DFT results

Crystal & Space group & System & Functional & Remark & Result \\
\hline
SnHgZnTe$_3$ & Cm & - & DFT-PBEsol & - & electron effective mass 0.32 electron masses \\
BaCaSn$_2$O$_6$ & Pm & - & rigid-ion Morse (force field) & doubtful & lowest optical phonon at the zone centre (negative if imaginary) 15.93 cm⁻¹ \\
TiV2NbO8 & Pm & -1% biaxial strain in the (010) plane & PET-OMat-S (machine-learned potential) & - & volume 18 Å³ per atom \\
delta′-Ti$_2$N & I4$_1$/amd & (001) biaxial strain, ε = -1.6% & DFT-PBE & - & strain normal to the (001) plane 0.934 % \\
La$_2$AlGaSe$_6$ & P4/mmm & - & DFT-PBEsol & - & volume 24 Å³ per atom \\
Li$_2$Si$_2$O$_5$ & Ccc2 & biaxially strained by +3% in the (001) plane, cell otherwise fixed & DFT-PBEsol & - & mean distance to the nearest neighbour 1.707 Å; shortest distance from Si to its first shell of neighbours 1.605 Å; longest distance from Si to its first shell of neighbours 1.671 Å \\
Li$_4$TeSeO$_8$ & Amm2 & (001) biaxial strain, ε = -3% & MACE-MPA-0+D3(BJ) (machine-learned potential) & - & energy relative to the unstrained cell 6.705 meV/atom; mean in-plane stress, positive in tension -3.356 GPa \\
MnCoS$_2$ & R$\bar{3}$m & uniaxially strained by +2% along [0001] & DFT-PBEsol & - & density of states within about 0.2 eV of the Fermi level 0.725 states/eV per atom; mean Fermi velocity 3.059 10⁵ m/s; spin polarisation near the Fermi level -48.76 %; largest spin moment on one atom 3.784 μB; energy relative to the unstrained cell 1.659 meV/atom; uniaxial stress, positive in tension 2.064 GPa \\